DFT results

Calculations on NiAs-type TiS (-2.4% axial strain in the [1-100] direction) with r²SCAN (remark: without LO-TO splitting) yield a highest zone-center phonon frequency of 348 cm⁻¹.
With GGA-PBEsol, we obtain for GaSiCN (P3m1, #156) a volume of 10.8 Å³ per atom.
Calculations on V4SiS8 (F-43m, #216) (lattice fixed to that of V4SiSe8) with rMS-RPBEl yield a net magnetic moment of 0.31 μB per atom.
Calculations on CoNiAgCu (Pmm2) with GGA-PBEsol yield a lowest optical phonon at the zone centre (negative if imaginary) of 98.91 cm⁻¹.
With GGA-PBEsol, we obtain for SrAgZnGa (R3m) an elastic Debye temperature of 224.8 K.
With HSE, we obtain for MoGaAs (P4/nmm, #129) (lattice fixed to that of TaGaAs) a calculated band gap of 0.00 eV.
Calculations on CuAlGaS3Br (Cm, #8) with GGA-PBEsol yield a formation energy of -0.82 eV per atom.
Calculations on W2IrPt (Cmmm) with GGA-PBEsol yield an energy relative to the Pmm2 structure of 55.75 meV/atom, a Poisson's ratio (Hill average) of 0.265, a longitudinal speed of sound in a polycrystal of 5.354 km/s, a transverse speed of sound in a polycrystal of 3.030 km/s and an elastic Debye temperature of 407.9 K.